{"formula": "AcRuTlH6", "sg": "P3m1", "xc": "r²SCAN", "mean net atomic charge of Ac from Bader analysis [e]": 2.03, "mean net atomic charge of Ru from Bader analysis [e]": 0.20, "mean net atomic charge of Tl from Bader analysis [e]": 0.39, "mean net atomic charge of H from Bader analysis [e]": -0.44}
{"formula": "DyWB4", "sg": "Pbam", "xc": "r²SCAN", "mean net atomic charge of Dy from Bader analysis [e]": 1.67, "mean net atomic charge of W from Bader analysis [e]": 0.80, "mean net atomic charge of B from Bader analysis [e]": -0.62}